DFT results

HSE06@PBE run on ordered Ga₀.₅Al₀.₅N [R3m, #160] finished: calculated min. direct gap = 4.021 eV
MACE-MPA-0 (machine-learned potential) run on Cu2ZrP2 [P-3m1], +0.8% biaxial strain in the (0001) plane finished: energy difference ΔE with respect to the unstrained lattice = 1.513 meV/atom, average in-plane stress (tensile positive) = 1.933 GPa
r2SCAN run on Pb₃HfTi₂O₉ [Pm, #6] (remark: doubtful) finished: electron band mass = 1.12 mₑ
r2SCAN+rVV10 run on LN [C2/m, #12], -0.5% uniaxial deformation along [010] (remark: doubtful) finished: hole effective mass (harmonic mean over directions) = 1.450 mₑ
SCAN run on Mg2NiCd2Zn [F222] finished: mean density of states in a window of roughly ±0.4 eV centred on E_F = 0.295 states/eV per atom
PBEsol+U run on ordered Cd₀.₅Zn₀.₅Se [P4̄m2, #115] finished: electron band mass = 0.08 mₑ
SevenNet-l3i5+D3(BJ) (machine-learned potential) run on In3GaTe2Se2 [P3m1], +1.6% uniaxial strain along [11-20], other dimensions held finished: energy difference ΔE with respect to the unstrained lattice = 1.139 meV/atom, σ (uniaxial, tension positive) = 0.724 GPa
GFN1-xTB (tight binding) run on NbW₂ReS₈ [Pmm2, #25] (remark: doubtful: it relaxed to a cell whose proportions differ from the given one's by over 8%) finished: mean density of states in a window of roughly ±0.4 eV centred on E_F = 0.476 states/eV per atom, G_H = 20.70 GPa, Young's modulus (Voigt–Reuss–Hill average) = 54.72 GPa, ν_H = 0.322